Calculated properties

crystal & symmetry & case & method & remark & result \\
\hline
a-InZnO (In:Zn = 1:3) & - & O atom (bonded to 2 In and 2 Zn; 3.59 Å from the defect) at interstitial H (charge -1; as H on metal; nearest metals Zn at 1.6 Å, In at 1.9 Å, Zn at 2.7 Å, Zn at 3.0 Å and Zn at 3.1 Å) & HSE06 on r2SCAN geometries & such values missed their lab check; a learned potential made the glass; usually not the lowest form at this charge & ¹⁷O C_Q 2.61 MHz \\
interstitial O near the interface of amorphous Al2O3 on amorphous InGa3Zn2O8 & - & 5.8 Å into the amorphous InGa3Zn2O8 from interface 1, bonded to 1 O at charge +2, bonded to 1 Ga + 2 In + 1 Zn at charge -2, Fermi level at the VBM of amorphous InGa3Zn2O8, against O2 molecules & r2SCAN meta-GGA & one site in one model; the defect moves or rebonds away from this site; its depth differs with its charge; not checked against measurements & E_form(q = -1) 1.71 eV; E_form(q = -2) 2.02 eV \\
C at the Σ3 (111)[1-10] symmetric tilt grain boundary (coherent twin) in fcc Ir & - & interstitial, 5.21 solute atoms per nm² & PBEsol + Landauer transport & the same calculation in r2SCAN missed its lab check on pure metals' clean boundaries; the solute hardly binds there; the solute's site lies off the boundary plane; may not be converged & change in specific resistance relative to the clean grain boundary 0.162 fΩ m²; resistance-area product 0.258 fΩ m²; electron reflection coefficient R (mean) 33.1 %; Landauer conductance per unit cross-sectional area 1.282 ×10¹⁵ S/m² \\
titanium trialuminide & I4/mmm & isolated 0.91 nm thick (112) slab, TiAl3-type structure, 4-atomic-layer film & r2SCAN meta-GGA & magnetic here, unlike the bulk, perhaps spuriously; functionals differ widely on its moments & max. site magnetic moment 0.51 μB; minimum atomic magnetic moment m_min (negative when opposite to the largest moment) -0.12 μB; sum of local magnetic moments per 16-atom cell 0.78 μB \\
O diffusion into the Sc-terminated ScSi(010) surface & - & a, b, c with c < a < b, 5.2 atoms of O per nm² adsorbed (3 per cell), weakest-bound atom's move from its most favourable surface site to its most favourable site at most 2.15 Å below the surface, the others remaining on the surface & RPBE on rescaled rev-vdW-DF2 geometries & not checked against measurements & overall classical barrier height (ZPE excluded) 1.21 eV \\
the gas-phase ligand exchange PtCl2(CO)2 + SiF4 → PtClF(CO)2 + SiClF3 & - & - & CCSD(T)//ωB97X-D3(BJ) & not checked against measurements & reaction enthalpy ΔHr (298 K) 130.8 kJ/mol \\
corundum (alumina) & - & defect pair of Y incorporated on the Al sublattice and C incorporated on the O sublattice, charge 0, spin 1, about C1 symmetry, nucleus: Al with 5 O at 1.86 to 1.99 Å and 1 C at 1.96 Å, 1.96 Å from the atom with the most spin & DD-PBE0 on HSE06 geometries & the isotropic part lacks core polarization & isotropic component of the aluminum-27 hyperfine interaction 20.1 MHz; axial part b of the aluminum-27 hyperfine interaction (A∥ = A_iso + 2b) 4.82 MHz \\
hafnium nitride & Fm3̄m & one P atom captured by the N monovacancy & RPBE on rescaled r2SCAN geometries & not checked against measurements; the small cell strains the interstitial, raising its energy & log10 of the vacancy concentration per host atom required to trap 50% of the P at 100 °C -72.5; log10 of the vacancy concentration per host atom required to trap 50% of the P at 400 °C -39.9; log10 of the vacancy concentration per host atom required to trap 50% of the P at 800 °C -24.8 \\
MgZnSe2 & P-4m2 & interstitial Ag, an ordered alloy & r2SCAN+rVV10 & - & r_min(Ag–Se), charge state q = -1 2.52 Å \\
zirconium silicate & I4₁/amd & Au hopping between interstitial positions, path: the lowest for long-range travel along one line, charge -1 & r2SCAN meta-GGA & a rival form or path lies close; not checked against measurements & activation energy for migration under hydrostatic strain, volume change -1.5% 0.336 eV; activation energy for migration under hydrostatic strain, volume change +1.5% 0.260 eV; diffusion barrier at -2% equibiaxial strain in the (001) plane 0.439 eV; diffusion barrier at +2% equibiaxial strain in the (001) plane 0.087 eV; lowest migration barrier over all orientations with uniaxial stress along [100] giving -1% strain 0.330 eV; lowest migration barrier over all orientations with uniaxial stress along [100] giving +1% strain 0.230 eV \\
fluorinated m-HfO₂(1̄11) with 18.3 F/nm² & - & reaction Hf* + 4 F* + 4 HBr(g) → Hf vacancy + HfBr4(g) + 4 HF(g) at a top Hf atom (originally bonded to 6 F; already out on the surface, 6.3 Å from its lattice site), rebuilt surface, 1.31 nm² simulation cell & rev-vdW-DF2//r2SCAN+rVV10 & r2SCAN+rVV10 missed its lab check on which materials etch; the surface has many rebuilt forms, and lower ones may exist; the surface is metastable, as it has a lower form & overall reaction energy per atom removed 2.89 eV \\
monoclinic gallium oxide & - & Mo incorporated on the Ga sublattice, charge +1, spin 1, on the Ga site with 6 O at a mean 2.00 Å, about C1 symmetry, nucleus: Ga with 4 O at 1.83 to 1.85 Å, 3.38 Å from the atom with the most spin & HSE06 hybrid DFT & the isotropic part lacks core polarization & ⁶⁹Ga isotropic hyperfine coupling 29.7 MHz; ⁶⁹Ga anisotropic hyperfine parameter b (A∥ = a + 2b) 1.50 MHz \\
lone Zn ad-atom on Zr(0001) & - & - & RPBE & the same calculation in r2SCAN+rVV10 missed its lab check on barriers; the program warned about an electronic state; the slab's magnetism may be an artefact & ΔE_hop, easy direction 0.123 eV \\
oxidation of the Si-Si bond in the SiH₃-SiH₃ cluster (a model for silicon) by H₂O₂ in aqueous medium & - & microsolvated by 2 additional H2O, etchant at 1 M, multistep oxidative route, not the lowest identified & PBE0-D3(BJ)/SMD//B3LYP-D4 & this method missed its lab check; a structure keeps a stray imaginary mode & Gibbs free energy of activation ΔG‡ at 25 °C for the greatest climb from the reactants or any previously reached minimum 122.3 kJ/mol \\
the gas-phase ligand exchange SnH(CH3)3 + BH3 → SnH2(CH3)2 + BH2CH3 & - & - & transition-state theory with Eckart tunneling on ωB97M-V//ωB97X-D3(BJ) & not checked against measurements & log10 per-collision reaction probability (HPL, 100 °C) -7.8; log10 per-collision reaction probability (HPL, 200 °C) -7.0; log10 per-collision reaction probability (HPL, 300 °C) -6.5; log10 per-collision reaction probability (HPL, 400 °C) -6.1 \\
Al vacancy in the near-interface region of Si₃N₄ on polar-face Al₀.₂₅Ga₀.₇₅N & - & interface 2: N-polar Al₀.₂₅Ga₀.₇₅N(0001̄) against Si₃N₄, site 3.9 Å into Al₀.₂₅Ga₀.₇₅N with 4 N neighbours & HSE06 hybrid DFT & one site in one model; this method missed its lab check & Fermi contact coupling of 14N at the atom carrying the most spin, charge state +1 8.0 MHz \\
amorphous indium gallium zinc oxide with an atomic ratio of In:Ga:Zn = 3:2:1 & - & O atom (bonded to 2 In and 1 Ga; 3.00 Å from the defect) at an O vacancy (charge +2; the missing O was bonded to 3 In and 1 Ga; nearest metals In at 2.3 Å, In at 2.4 Å, Ga at 2.4 Å, In at 2.5 Å and Ga at 3.7 Å) & r2SCAN meta-GGA & such values missed their lab check; a learned potential made the glass & ¹⁷O C_Q 5.20 MHz; asymmetry ηQ of the quadrupole coupling tensor 0.48 \\
a-InZnO (In:Zn = 1:2) & - & 48 Zn atoms, melt-quench model no. 6, without defects & r2SCAN with semicore states & such values missed their lab check; a learned potential made the glass & absolute zinc-67 quadrupolar coupling C_Q averaged over all zinc atoms 19.8 MHz; mean absolute ⁶⁷Zn quadrupolar coupling constant C_Q over the 42 sites coordinated by 4 O atoms 20.4 MHz; mean absolute ⁶⁷Zn quadrupolar coupling constant C_Q over the 6 sites coordinated by 5 O atoms 15.4 MHz \\
calcium-doped ZnS, hexagonal BN-like polymorph with planarity enforced, 25% cation-site doping & - & zero stress, one Zn₃₆Ca₁₂S₄₈ special quasirandom structure (SQS) & HSE06 on r2SCAN+rVV10 geometries & not checked against measurements & energy referenced to the wurtzite polymorph 193.9 meV per formula unit \\
bare InP(110) & - & etch step (*P)2(*PBr)InBr → the surface without it + InBr(g) (InBr leaving; once the site has reacted with 1 Br2), 1.47 nm² cell & transition-state theory on RPBE//r2SCAN+rVV10 & not checked against measurements; a lower path may exist; a spin crossing wasn't calculated; the products lie above the transition state; this method's largest rise lies between other states & base-10 logarithm of the rate constant over the barrier, in s⁻¹, at 25 °C -18.9; base-10 logarithm of the rate constant over the barrier, in s⁻¹, at 250 °C -4.7; base-10 logarithm of the rate constant over the barrier, in s⁻¹, at 600 °C 2.8 \\
bare Ag(111) & - & ordered monolayer of the alkyne C10H18 (R-C≡CH → RCC* + ½ H2, R = octyl), 3.97 molecules per nm², 2 per cell & rev-vdW-DF2 & this kind of calculation missed its lab check; such tilts were far too large & tail tilt ⟨θ⟩ from the surface normal 48 deg \\
gas-phase dissociative electron attachment e⁻ + CuCp(OH) → Cu(OH)⁻ + Cp & - & - & CCSD(T)//ωB97X-D3(BJ) & not checked against measurements & Eth (thermochemical, 0 K) 1.31 eV \\
gaseous Rh(CO)(NH3) & - & name: ammine(carbonyl)rhodium & G0W0@ωB97X-D3(BJ)//ωB97X-D3(BJ) & not checked against measurements & negative of the energy of occupied level 13 relative to vacuum, counted from the highest, degenerate levels grouped 33.6 eV \\
ordered Ga₀.₈₇₅Al₀.₁₂₅As & F4̄3m & Ti incorporated on the Ga sublattice, site 24g of an ordered alloy, 4 As neighbours, ⟨d⟩ = 2.46 Å & HSE06 hybrid DFT & this method missed its lab check on levels & zero-phonon line (ZPL) for electron capture at q = +1 1.16 eV \\
hydroxylated m-HfO₂(1̄11) with 2.3 terminal and 2.3 bridging OH groups per nm² & - & band of the antisymmetric Hf-O stretch of O bonded to three Hf and Mo (mixed with the Hf-O stretch of O bonded to Hf and Mo; Mo-O stretch of O bonded to three Hf and Mo; one mode per cell) at the reacting site after the step O-H* + MoO2Cl2 → O-MoO2Cl* + HCl, lateral cell size 1.3 nm² & DFT (PBEsol) & the product may have lower forms & bond length averaged over the stretching bonds 2.169 Å \\
GaN(0001), with OH on three in four of the top Ga atoms and H2O on the rest & - & band of the O-H stretch of weakly hydrogen-bonded OH bonded to Ga (the higher in wavenumber of 2 such; one mode per cell), 1.0 nm² cell & rev-vdW-DF2 & the slab has an unscreened polarization field & harmonic frequency 3653 cm^-1 \\
a-HfO₂/a-Al₂O₃ stack & - & Al atom (bonded to 4 O at 1.81 to 2.06 Å; 1.7 Å from the defect's centre; at the interface) at an O vacancy (charge -2; 0.5 Å into the amorphous HfO2 from the interface) in a stack & PBEsol ΔSCF on HSE06 geometries & atoms' shifts narrowly missed their lab check; one small model of the interface; includes a wider rearrangement of the stack; the frozen core made Al's shifts 12% off in test molecules & aluminum 2p binding energy minus its average over the interior of the amorphous Al₂O₃ lacking the defect -0.66 eV; initial-state part of ΔEB(Al 2p) w.r.t. the mean EB of interior sites in amorphous Al₂O₃ with the defect absent 0.31 eV; final-state shift ΔEFS(Al 2p) vs. the mean line inside a-Al₂O₃ without the defect -0.97 eV \\
the first transition state in the aqueous cleavage of the Zr-O bond of Zr(OH)3-OZr(OH)3 (a cluster model of ZrO2) by H2PO4⁻ & - & 3 further explicit waters, etchant at 1 mol/L, a path on which the metal first binds the new group; at this point: Zr-O forms and H transfer & B3LYP-D4/C-PCM & - & Zr(central)–O(leaving) bond length 2.155 Å; absolute value of the imaginary frequency 48 cm^-1; d(Zr–O) of the forming bond 3.272 Å; attack angle relative to the bond to the leaving group 75 deg \\
hydroxylated α-cristobalite SiO₂(101) (single silanols, 4.9 OH/nm²) & - & band of the Hf-Cl stretch of Cl bonded to Hf (the lower in wavenumber of 2 such; one mode per cell) at the reacting site after the step O-HfCl3* + N2H4 → O-HfCl2(NHNH2)* + HCl (earlier: HfCl4 binds at O-H and loses Cl as HCl), lateral cell size 1.6 nm² & rev-vdW-DF2 & not checked against measurements; the product may have lower forms; less sure, as it couples to atoms that were held & infrared intensity per cell for polarization perpendicular to the surface 1.8 km/mol \\
polar orthorhombic (Pca21) ZrO2 with Y on 12.5% of the cation sites and compensating vacancies on 3.12% of the O sites & - & (001) film at +2% biaxial strain, one quasi-random Zr28Y4O62 cell, uniform polarization reversal with the polar and spacer layers swapping roles & DFT (PBEsol) & not checked against measurements; a more distorted form of the stress-free polar phase is lower & polarization reversal barrier 19.5 meV per formula unit; end-point energy difference of the switching path (final minus initial) at fixed dopant arrangement 17.2 meV per formula unit; Ps = ΔP/2 along the c axis 38.4 μC/cm² \\
transition state for O penetration into the Al-terminated RuAl(100) surface & - & 9.8 O/nm² (7/cell), weakest-bound adatom, surface ↔ subsurface (≤ 2.15 Å deep), most stable site of each, rest on the surface & rev-vdW-DF2 & the layer reconstructs the surface, and other reconstructions may be lower; a whole plane shifted sideways, so it may depend on the slab's size; the saddle leads to a state with another adatom moved & maximum host-atom displacement induced by all O atoms in the cell 2.34 Å; substrate deformation energy per supercell caused by all its O atoms 8.37 eV \\
vanadium aluminum carbide & P6₃/mmc & Ga incorporated on the C sublattice & PBEsol on r2SCAN geometries & not checked against measurements & solution energy of Ga relative to bulk Ga and diamond 5.36 eV \\